First-principles data

With LDA, we obtain for PdNiInSb [P4mm] an electronic density of states near the Fermi level (within about 0.2 eV) of 0.403 states/eV per atom and a mean carrier speed at the Fermi energy of 5.521 10⁵ m/s.

Calculations on RuCo7 [P-6m2] with HISS yield an electronic density of states near the Fermi level (within about 0.2 eV) of 0.203 states/eV per atom, a degree of spin polarisation around EF of -17.55 % and a highest spin moment of any atom of 2.138 μ_B.

With SCAN, we obtain for MnFeCo3Ni3 [P4mm, No. 99] an electronic density of states near the Fermi level (within about 0.2 eV) of 0.641 states/eV per atom, a degree of spin polarisation around EF of -53.39 % and a highest spin moment of any atom of 3.360 μ_B.

With TASK, we obtain for Pb3Hg2Te5 [R-3m, No. 166] an electronic density of states near the Fermi level (within about 0.2 eV) of 0.178 states/eV per atom.

Calculations on MgCu5Sn [P4/mmm, No. 123] (at the lattice parameters of MgPt5Sn) with PBEsol yield an electronic density of states near the Fermi level (within about 0.2 eV) of 0.363 states/eV per atom.

Calculations on NaCdSi [P4/nmm, No. 129] (at the lattice parameters of NaAlSi) with LDA yield an electronic density of states near the Fermi level (within about 0.2 eV) of 0.298 states/eV per atom.

Calculations on LaHg2Cd [Fm-3m] with BLYP (remark: doubtful) yield an electronic density of states near the Fermi level (within about 0.2 eV) of 0.543 states/eV per atom and a mean carrier speed at the Fermi energy of 7.060 10⁵ m/s.

Calculations on TaRu2P2 [P-3m1, No. 164] (at the lattice parameters of TaNi2P2) with HSE06 yield an electronic density of states near the Fermi level (within about 0.2 eV) of 0.374 states/eV per atom.

Calculations on Zr2IrPt3Si4 [P-4m2] with r2SCAN yield an electronic density of states near the Fermi level (within about 0.2 eV) of 0.162 states/eV per atom.

With MS1, we obtain for ZrPd2Cu [I4/mmm] (-4.5% biaxial strain in the (110) plane, other dimensions held) an electronic density of states near the Fermi level (within about 0.2 eV) of 0.349 states/eV per atom and a mean carrier speed at the Fermi energy of 5.597 10⁵ m/s.

With r2SCAN, we obtain for Ta2IrCo3Ni2 [Cmmm, No. 65] an electronic density of states near the Fermi level (within about 0.2 eV) of 0.287 states/eV per atom, a degree of spin polarisation around EF of -78.65 %, a shear modulus (VRH average) of 140.2 GPa, a VRH-averaged elastic modulus E of 356.3 GPa, a highest spin moment of any atom of 0.849 μ_B and a Poisson's ratio (Hill) of 0.271.

Calculations on AuSi4Sb2 [C2/m, No. 12] (-1% equibiaxial strain in (001)) with r2SCAN yield an electronic density of states near the Fermi level (within about 0.2 eV) of 0.271 states/eV per atom, a strain energy of 2.278 meV per atom and a half-trace of the in-plane stress tensor (compression negative) of -1.697 GPa.

With r2SCAN+rVV10+SOC, we obtain for Sr2In6Si [P-3m1] an electronic density of states near the Fermi level (within about 0.2 eV) of 0.405 states/eV per atom.

With PBEsol, we obtain for Ti2NbMn3 [P4/mmm, No. 123] (uniaxial strain ε = -0.75% along [001]) an electronic density of states near the Fermi level (within about 0.2 eV) of 0.875 states/eV per atom, a strain energy of 0.749 meV per atom and a uniaxial stress (tension positive) of -2.452 GPa.

Calculations on ZrCo2Sb2 [P-3m1] (at 3 GPa) with r2SCAN yield an electronic density of states near the Fermi level (within about 0.2 eV) of 0.684 states/eV per atom.

With r2SCAN, we obtain for Mo3Mn5 [P4/mmm, No. 123] (remark: doubtful) an electronic density of states near the Fermi level (within about 0.2 eV) of 0.951 states/eV per atom, a degree of spin polarisation around EF of -15.67 % and a highest spin moment of any atom of 3.388 μ_B.

Calculations on Zr3Pd2NiAl3 [P-62m, No. 189] (uniaxial strain ε = +1% along [11-20]) with TPSS yield an electronic density of states near the Fermi level (within about 0.2 eV) of 0.485 states/eV per atom.

Calculations on D019 MoIr3 with revTPSS yield an electronic density of states near the Fermi level (within about 0.2 eV) of 0.587 states/eV per atom.

Calculations on Sn2ZrS4Te2 [P-3m1, No. 164] with WC yield an electronic density of states near the Fermi level (within about 0.2 eV) of 0.295 states/eV per atom.

Calculations on Rh2Ni3 [I4/mmm, No. 139] with revTPSS yield an electronic density of states near the Fermi level (within about 0.2 eV) of 1.512 states/eV per atom, a degree of spin polarisation around EF of -28.31 % and a highest spin moment of any atom of 0.757 μ_B.

Calculations on MnCr5 [Cmmm] with r2SCAN yield an electronic density of states near the Fermi level (within about 0.2 eV) of 0.916 states/eV per atom.

Calculations on Heusler Co2FeSi with BEEF-vdW yield an electronic density of states near the Fermi level (within about 0.2 eV) of 0.973 states/eV per atom, a mean carrier speed at the Fermi energy of 2.423 10⁵ m/s, a degree of spin polarisation around EF of -63.75 %, a shear modulus (VRH average) of 91.03 GPa, a VRH-averaged elastic modulus E of 236.7 GPa and an elastic stiffness constant C11 of 266.4 GPa.

Calculations on V4AlSn [I422, No. 97] with r2SCAN yield an electronic density of states near the Fermi level (within about 0.2 eV) of 0.872 states/eV per atom, a shear modulus (VRH average) of 30.84 GPa, a VRH-averaged elastic modulus E of 86.13 GPa, an elastic stiffness constant C11 of 177.1 GPa, an elastic stiffness constant C12 of 134.4 GPa and an elastic stiffness constant C13 of 85.55 GPa.

With r2SCAN, we obtain for Ag7Bi3 [C2/m] (on the lattice of Ag7In3) an electronic density of states near the Fermi level (within about 0.2 eV) of 0.301 states/eV per atom.

Calculations on Ti2OF5 [Imm2, No. 44] with PBEsol yield an electronic density of states near the Fermi level (within about 0.2 eV) of 0.392 states/eV per atom, a degree of spin polarisation around EF of 64.18 % and a highest spin moment of any atom of 0.427 μ_B.

Calculations on Y3ScGeBiSe2 [Pm] (on the lattice of Y3ScGeBiTe2) with HSE06 yield an electronic density of states near the Fermi level (within about 0.2 eV) of 0.287 states/eV per atom.

Calculations on SrAu4Bi4 [I4/m, No. 87] with HSE06 yield an electronic density of states near the Fermi level (within about 0.2 eV) of 0.286 states/eV per atom.

Calculations on ZrPt7 [I4/mmm, No. 139] with v2-sregTM yield an electronic density of states near the Fermi level (within about 0.2 eV) of 0.896 states/eV per atom.

With PBEsol, we obtain for Sn3Bi4 [P-43m, No. 215] (at a pressure of 2 GPa) an electronic density of states near the Fermi level (within about 0.2 eV) of 0.179 states/eV per atom.

Calculations on CaVS3 [Cmc2_1, No. 36] with PBEsol yield an electronic density of states near the Fermi level (within about 0.2 eV) of 0.508 states/eV per atom, a degree of spin polarisation around EF of 72.29 % and a highest spin moment of any atom of 0.565 μ_B.

With PBEsol, we obtain for LaRuOsSi2 [I-4m2] an electronic density of states near the Fermi level (within about 0.2 eV) of 0.469 states/eV per atom, a shear modulus (VRH average) of 81.33 GPa, a VRH-averaged elastic modulus E of 205.2 GPa, an elastic stiffness constant C11 of 262.5 GPa, an elastic stiffness constant C12 of 119.3 GPa and an elastic stiffness constant C13 of 89.43 GPa.

Calculations on KCoBr3 [P6_3/mmc, No. 194] (↑↓↑↓ spin stacking of (0001) planes) with r2SCAN yield an electronic density of states near the Fermi level (within about 0.2 eV) of 1.049 states/eV per atom, a highest spin moment of any atom of 2.514 μ_B and a ΔE vs. the FM-initialized calculation of 334.3 meV per Co atom.